DFT results

Compound & Symmetry & Theory & Remark & Result \\
\hline
AgCs5Br4 & No. 139 & PBEsol & - & elastic constant C13 3.22 GPa; elastic constant C33 26.85 GPa; elastic constant C44 2.72 GPa; Poisson's ratio (Voigt–Reuss–Hill average) 0.301; longitudinal wave speed c_L in a polycrystal 2.165 km/s; polycrystalline transverse sound velocity 1.155 km/s \\
InPdTiZr & No. 99 & PBEsol & - & elastic constant C13 114.9 GPa; elastic constant C33 169.7 GPa; elastic constant C44 78.47 GPa; Poisson's ratio (Voigt–Reuss–Hill average) 0.336; longitudinal wave speed c_L in a polycrystal 4.707 km/s; polycrystalline transverse sound velocity 2.342 km/s \\
Ir3Fe13 & No. 123 & PBEsol & - & elastic constant C13 171.7 GPa; elastic constant C33 288.5 GPa; elastic constant C44 135.4 GPa; largest local magnetic moment (spin contribution) 2.636 μB; Poisson's ratio (Voigt–Reuss–Hill average) 0.296; longitudinal wave speed c_L in a polycrystal 5.528 km/s \\
GaMn4C2As & No. 187 & PBEsol & - & elastic constant C13 147.5 GPa; elastic constant C33 320.1 GPa; elastic constant C44 111.9 GPa; largest local magnetic moment (spin contribution) 1.643 μB; Poisson's ratio (Voigt–Reuss–Hill average) 0.287; longitudinal wave speed c_L in a polycrystal 6.605 km/s \\
TaFeMg2O6 & No. 146 & PBEsol & not the ground state & elastic constant C13 98.73 GPa; elastic constant C33 256.8 GPa; elastic constant C44 66.14 GPa; largest local magnetic moment (spin contribution) 3.815 μB; Poisson's ratio (Voigt–Reuss–Hill average) 0.302 \\
Pt5Co3 & No. 123 & PBEsol & - & elastic constant C13 197.6 GPa; elastic constant C33 359.1 GPa; elastic constant C44 133.0 GPa; largest local magnetic moment (spin contribution) 1.984 μB; Poisson's ratio (Voigt–Reuss–Hill average) 0.303; longitudinal wave speed c_L in a polycrystal 4.863 km/s \\
CuNi2Ru & No. 187 & PBEsol & - & elastic constant C13 152.0 GPa; elastic constant C33 377.9 GPa; elastic constant C44 76.86 GPa; Poisson's ratio (Voigt–Reuss–Hill average) 0.324; longitudinal wave speed c_L in a polycrystal 5.915 km/s; polycrystalline transverse sound velocity 3.019 km/s \\
BiCdK & No. 129 & r²SCAN & - & elastic constant C13 13.28 GPa; elastic constant C33 31.72 GPa; Poisson's ratio (Voigt–Reuss–Hill average) 0.287; longitudinal wave speed c_L in a polycrystal 2.492 km/s; polycrystalline transverse sound velocity 1.361 km/s; Θ_D (elastic) 139.5 K \\